| compound | system | theory | remark | electric quadrupole interaction constant C_Q(⁶⁷Zn) [MHz] |
|---|---|---|---|---|
| low-density a-InGaZnO₄ (ρ = 4.75 g/cm³) | Zn atom (bonded to 4 O; 3.52 Å from the defect) at interstitial H (charge -1; as H on metal; nearest metals Ga at 1.6 Å, In at 2.2 Å, Zn at 3.5 Å, Zn at 3.8 Å and In at 4.0 Å) | LAK on r2SCAN geometries | such values missed their lab check; a learned potential made the glass; usually not the lowest form at this charge | 22.9 |